{"formula": "Y3ZnPO3F2", "sg": "R-3m", "xc": "DFT (r2SCAN)", "mass density [g cm⁻³]": 5.17, "decomposition energy (negative if stable) [meV atom⁻¹]": 2, "E_coh per atom [eV/atom]": 6.11}
{"formula": "BMoO₃", "sg": "R-3c", "xc": "r²SCAN+U", "mass density [g cm⁻³]": 5.06, "decomposition energy (negative if stable) [meV atom⁻¹]": -105}
{"formula": "AsBiS₃", "sg": "P2₁/c", "xc": "r²SCAN+D4", "mass density [g cm⁻³]": 5.13, "decomposition energy (negative if stable) [meV atom⁻¹]": 40}
{"formula": "C₁₆Nb₁₅Tc", "sg": "I4mm", "xc": "DFT (r2SCAN)", "mass density [g cm⁻³]": 7.69, "decomposition energy (negative if stable) [meV atom⁻¹]": 158, "E_coh per atom [eV/atom]": 7.47, "DOS(EF) [per eV per atom]": 0.36}
{"formula": "La2Si2O7", "sg": "P21/m", "xc": "DFT (r2SCAN)", "mass density [g cm⁻³]": 4.55, "decomposition energy (negative if stable) [meV atom⁻¹]": 23, "E_coh per atom [eV/atom]": 6.84, "experiment": "La2Si2O7 (monoclinic, P21/c): density = 4.85 g/cm³"}
{"formula": "Ba₃Pd₂", "sg": "P6₃/mmc", "xc": "DFT (r2SCAN)", "mass density [g cm⁻³]": 5.07, "decomposition energy (negative if stable) [meV atom⁻¹]": 36, "E_coh per atom [eV/atom]": 3.33, "DOS(EF) [per eV per atom]": 0.37}
{"formula": "Ac₁₁RaSb₄Te₈", "sg": "Pmmm", "xc": "r²SCAN+rVV10", "mass density [g cm⁻³]": 7.63, "decomposition energy (negative if stable) [meV atom⁻¹]": 17, "E_coh per atom [eV/atom]": 4.85, "DOS(EF) [per eV per atom]": 0.43}
{"formula": "Ag₂HgSSnTe₃", "sg": "Cm", "xc": "r²SCAN+rVV10", "mass density [g cm⁻³]": 6.42, "decomposition energy (negative if stable) [meV atom⁻¹]": 44, "E_coh per atom [eV/atom]": 2.79}
{"formula": "AsNbO₅", "sg": "P4/n", "xc": "r²SCAN+D4", "mass density [g cm⁻³]": 4.74, "decomposition energy (negative if stable) [meV atom⁻¹]": -51}
{"formula": "AsTc", "sg": "P2₁3", "xc": "DFT (r2SCAN)", "mass density [g cm⁻³]": 9.36, "decomposition energy (negative if stable) [meV atom⁻¹]": 74, "E_coh per atom [eV/atom]": 4.77}
{"formula": "C₃LiO₂Ta₂Zr₂", "sg": "P3m1", "xc": "DFT (r2SCAN)", "mass density [g cm⁻³]": 8.80, "decomposition energy (negative if stable) [meV atom⁻¹]": 46, "E_coh per atom [eV/atom]": 7.40, "DOS(EF) [per eV per atom]": 0.27}
{"formula": "lutetium oxysulphide (Lu₂O₂S)", "sg": "P-3m1", "xc": "r²SCAN+rVV10", "mass density [g cm⁻³]": 9.04, "decomposition energy (negative if stable) [meV atom⁻¹]": -105, "E_coh per atom [eV/atom]": 7.11, "experiment": "density = 9.02 g/cm³ (hexagonal)"}
{"formula": "Ga₁₄In₁₃P₂₇Sn₂", "sg": "P1", "case": "spin-restricted", "xc": "r²SCANh", "mass density [g cm⁻³]": 4.55}
{"formula": "Cs₉S₃₂Sc₂₀", "sg": "P-3m1", "xc": "r²SCAN+rVV10", "mass density [g cm⁻³]": 3.46, "decomposition energy (negative if stable) [meV atom⁻¹]": 49, "E_coh per atom [eV/atom]": 5.18, "DOS(EF) [per eV per atom]": 0.22}
{"formula": "BiHf7Zr8O32", "sg": "Cmm2", "xc": "DFT (r2SCAN)", "mass density [g cm⁻³]": 8.19, "decomposition energy (negative if stable) [meV atom⁻¹]": 49, "E_coh per atom [eV/atom]": 7.37}
{"formula": "La16Au24Al7At", "sg": "Cm", "xc": "DFT (r2SCAN)", "mass density [g cm⁻³]": 10.38, "decomposition energy (negative if stable) [meV atom⁻¹]": 29, "DOS(EF) [per eV per atom]": 0.59}
{"formula": "CeThO4", "sg": "Fd-3m", "xc": "DFT (r2SCAN)", "mass density [g cm⁻³]": 8.60, "decomposition energy (negative if stable) [meV atom⁻¹]": 9, "E_coh per atom [eV/atom]": 7.49}
{"formula": "Mo₆N₉Sc₂", "sg": "P6₃/mcm", "xc": "DFT (r2SCAN)", "mass density [g cm⁻³]": 7.35, "E_coh per atom [eV/atom]": 5.99, "DOS(EF) [per eV per atom]": 0.229}
{"formula": "B₄MgMo", "sg": "Cmcm", "xc": "DFT (r2SCAN)", "mass density [g cm⁻³]": 5.13, "decomposition energy (negative if stable) [meV atom⁻¹]": -36, "E_coh per atom [eV/atom]": 5.74, "DOS(EF) [per eV per atom]": 0.04}
{"formula": "CuFS₄Zn₄", "sg": "P2₁3", "xc": "DFT (r2SCAN)", "mass density [g cm⁻³]": 4.15, "decomposition energy (negative if stable) [meV atom⁻¹]": 95, "E_coh per atom [eV/atom]": 3.26}
{"formula": "Pd₃Se₂", "sg": "R32", "xc": "DFT (r2SCAN)", "mass density [g cm⁻³]": 8.33, "decomposition energy (negative if stable) [meV atom⁻¹]": 18, "DOS(EF) [per eV per atom]": 0.38}
{"formula": "C₈GeNb₄Sc₄Zr₂", "sg": "P2/m", "xc": "DFT (r2SCAN)", "mass density [g cm⁻³]": 5.88, "decomposition energy (negative if stable) [meV atom⁻¹]": 53, "E_coh per atom [eV/atom]": 6.98, "DOS(EF) [per eV per atom]": 0.31}
{"formula": "Pt₅Te₇", "sg": "P3m1", "xc": "r²SCAN+D4", "mass density [g cm⁻³]": 10.99, "decomposition energy (negative if stable) [meV atom⁻¹]": 84, "DOS(EF) [per eV per atom]": 0.09}
{"formula": "As₆In₈Te₃", "sg": "P31m", "xc": "r²SCAN+rVV10", "mass density [g cm⁻³]": 5.65, "decomposition energy (negative if stable) [meV atom⁻¹]": 32, "E_coh per atom [eV/atom]": 3.11, "DOS(EF) [per eV per atom]": 0.05}